| Formula | System | Theory | Remark | Result |
|---|---|---|---|---|
| gaseous SnCl(OH)2 | name: chlorodihydroxotin | r²SCAN-D4//ωB97X-D3(BJ) | not checked against measurements | vertical ionization energy 9.16 eV; adiabatic ionization energy 8.40 eV; vertical electron affinity 2.42 eV; adiabatic electron affinity 3.28 eV; anion vertical detachment energy 3.83 eV |
| gaseous VO(OiPr)3 | name: triisopropoxooxovanadium | B2GP-PLYP-D3(BJ)//ωB97X-D3(BJ) | not checked against measurements; spin-contaminated | vertical ionization energy 9.57 eV |
| gaseous AlCl2(NEt2) | name: dichloro(diethylamido)aluminium | B2GP-PLYP-D3(BJ)//ωB97X-D3(BJ) | - | vertical ionization energy 8.65 eV |
| gaseous NiPr2 | name: diisopropylaminyl radical | PBE0-D3(BJ)//ωB97X-D3(BJ) | not checked against measurements | vertical ionization energy 8.70 eV; adiabatic ionization energy (the cation is rearranged) 5.16 eV; vertical electron affinity 0.35 eV; anion vertical detachment energy 0.75 eV |
| gaseous VMe2 | name: dimethylvanadium | CCSD(T)//ωB97X-D3(BJ) | not checked against measurements; spin-contaminated | vertical ionization energy 7.54 eV |
| gaseous Mo(EtCp)(NO) | name: (ethylcyclopentadienyl)(nitrosyl)molybdenum | r²SCAN-D4//ωB97X-D3(BJ) | not checked against measurements; a ground state's spin is unsure | vertical ionization energy 6.42 eV; adiabatic ionization energy 6.14 eV; vertical electron affinity 1.10 eV; adiabatic electron affinity 1.31 eV |
| gaseous Ni(OH)(Me-amd) | name: (N,N'-dimethylacetamidinato)(hydroxo)nickel | r²SCAN-D4//ωB97X-D3(BJ) | not checked against measurements | vertical ionization energy 7.43 eV |
| gaseous SiF2(NCO) | name: difluoro(isocyanato)silicon | ωB97M-V//ωB97X-D3(BJ) | not checked against measurements | vertical ionization energy 9.65 eV; adiabatic ionization energy 8.13 eV; vertical electron affinity 1.75 eV; adiabatic electron affinity 2.70 eV; anion vertical detachment energy 3.53 eV |
| gaseous Ti(OiPr)4 | name: tetraisopropoxotitanium (TTIP) | ωB97M-V//ωB97X-D3(BJ) | not checked against measurements | vertical ionization energy 9.20 eV; adiabatic ionization energy 8.49 eV; adiabatic electron affinity 0.60 eV; anion vertical detachment energy 1.43 eV |
| gaseous Ti(CF3)(OMe)3 | name: trimethoxo(trifluoromethyl)titanium | PBE0-D3(BJ)//ωB97X-D3(BJ) | not checked against measurements | vertical ionization energy 9.80 eV; adiabatic ionization energy 8.64 eV; vertical electron affinity -0.02 eV; adiabatic electron affinity 1.00 eV; anion vertical detachment energy 1.88 eV |
| gaseous Ge(NH2)4 | name: tetraaminogermane | ωB97M-V//ωB97X-D3(BJ) | not checked against measurements | vertical ionization energy 9.28 eV; adiabatic ionization energy 8.58 eV |
| gaseous GeBr | name: bromogermylidyne radical | ωB97M-V//ωB97X-D3(BJ) | not checked against measurements | vertical ionization energy 7.38 eV; adiabatic ionization energy 7.26 eV; vertical electron affinity 1.14 eV; adiabatic electron affinity 1.32 eV; anion vertical detachment energy 1.46 eV |
| gaseous PMe | name: methylphosphorus | PBE0-D3(BJ)//ωB97X-D3(BJ) | not checked against measurements | vertical ionization energy 9.10 eV; adiabatic ionization energy 8.90 eV; vertical electron affinity 0.47 eV; adiabatic electron affinity 0.54 eV; anion vertical detachment energy 0.55 eV |
| gaseous GeFCl2 | name: dichlorofluorogermyl radical | CCSD(T)//ωB97X-D3(BJ) | not checked against measurements | vertical ionization energy 10.06 eV; adiabatic ionization energy 8.82 eV; vertical electron affinity 2.97 eV; adiabatic electron affinity 3.83 eV; anion vertical detachment energy 4.56 eV |
| gaseous ZnCl2 | name: zinc dichloride | PBE0-D3(BJ)//ωB97X-D3(BJ) | - | vertical ionization energy 11.31 eV |
| gaseous MoO(OMe)2 | name: dimethoxooxomolybdenum | CCSD(T)//ωB97X-D3(BJ) | not checked against measurements; a ground state's spin is unsure | vertical ionization energy 7.26 eV; adiabatic ionization energy 7.19 eV; vertical electron affinity 0.30 eV; adiabatic electron affinity 1.02 eV |